Simulation summary

Formula & System & Functional & Remark & Result \\
\hline
amorphous In-Ga-O with In:Ga = 1:2 & H atom (neighbours Ga at 1.75 Å (which has 4 O), In at 1.98 Å (5 O); nearest O at 2.52 and 2.54 Å) at an O vacancy holding two H (charge +2; as one H on metal and a hydroxyl; the missing O was bonded to 1 In and 2 Ga; nearest metals Ga at 1.9 Å, In at 2.2 Å, Ga at 2.5 Å, Ga at 2.8 Å and Ga at 3.6 Å) & r²SCAN & such values missed their lab check, which had only other elements; a learned potential made the glass & ²H quadrupole coupling constant C_Q 0.051 MHz; asymmetry parameter η of the electric field gradient tensor 0.27 \\
amorphous Ga-Zn-O with Ga:Zn = 1:5 & O atom (neighbours Ga at 1.82 Å (which has 4 O), Zn at 1.93 Å (3 O), Zn at 1.95 Å (4 O); 3.51 Å from the defect) at an O vacancy holding one H (charge 0; as H on metal; the missing O was bonded to 4 Zn; nearest metals Zn at 2.0 Å, Zn at 2.0 Å, Zn at 2.1 Å, Zn at 2.3 Å and Zn at 3.5 Å) & HSE06 on r2SCAN geometries & a learned potential made the glass; it may ionize in a larger cell; this form is never the stable one in HSE06 & s-like net spin within the atom's PAW radius 0.008 electrons; atomic p spin population (PAW sphere) 0.047 electrons \\
N-vacancy defect near the interface between Si$_2$N$_2$O and Si(001) & 2.4 Å from interface 1 in a-Si$_2$N$_2$O, coordinated by 3 Si & TASK & one site in one model; shallow levels aren't counted; the defect moves or rebonds away from this site & equilibrium charge state at E$_F$ = E$_{VBM}$ of Si 1 e; stable defect charge at the n-type limit of the Si gap (E$_F$ = E$_{CBM}$) -1 e \\
a-InGaZnO$_4$ at a low density of 5.24 g/cm³ & O atom (of a hydroxyl; neighbours Zn at 2.12 Å (which has 4 O), In at 2.29 Å (5 O), In at 2.60 Å (6 O); H at 0.986 Å; 0.99 Å from the defect) at interstitial H (charge +1; as a hydroxyl; nearest metals Zn at 2.6 Å, Zn at 2.6 Å, In at 2.8 Å, In at 2.9 Å and Ga at 3.2 Å) & r2SCAN with half a core hole & such values missed their lab check; a learned potential made the glass & chemical shift of the O K absorption edge onset vs. the same atom with the defect absent 1.42 eV; defect-induced shift of the same atom's O K-edge absorption centroid 1.17 eV \\